Crystal & Space group & Functional & Result \\
\hline
Sr₂TbPaO₆ & P2₁/c, no. 14 & r2SCAN & electron mass (at 12° from [10−1]) 18 m_e \\
Rb₃NaCr₂O₈ & P3̄m1, no. 164 & r2SCAN & electron mass (in the ab plane) 8.4 m_e; electron mass (along c) 7.3 m_e \\
CaSO₃ (calcium sulfite) & P2₁/c, no. 14 & r2SCAN & electron mass (at 7° from the normal to the bc plane) 1.1 m_e; electron mass (along b) 5.5 m_e; electron mass (at 7° from c) 7.3 m_e \\
TlAgNpSe3 & Cmcm & r2SCAN+rVV10 & electron mass (along a) 2.9 m_e; electron mass (along b) 5.3 m_e; electron mass (along c) 8.7 m_e \\
Sr₂MgSi₂O₇ (strontium magnesium disilicate) & P2₁/c, no. 14 & r2SCAN & electron mass (at 12° from [101]) 0.44 m_e; electron mass (along b) 0.45 m_e; electron mass (at 7° from [10−1]) 0.48 m_e \\
BaMgCdBi₂ & P3m1, no. 156 & r2SCAN+rVV10 & electron mass (in the ab plane) 0.031 m_e; electron mass (along c) 0.087 m_e \\
C₃₀H₁₅IN₉ & P1, no. 1 & r2SCAN+rVV10 & electron mass (at 4° from a) 3.1 m_e; electron mass (at 11° from the normal to the ac plane) 16 m_e \\
BaPdTe & P6̄m2, no. 187 & r2SCAN+rVV10 & electron mass (in the ab plane) 0.44 m_e; electron mass (along c) 1.3 m_e \\